DFT results

## diamond cubic Si, Fe interstitial (Fe_i), spin-3/2 defect with charge +1 in a roughly C_3v configuration
PBEsol on HSE06 geometries results
integrated spin density summed over all Fe sites: 2.06 electrons
integrated spin density summed over all Si sites: 0.94 electrons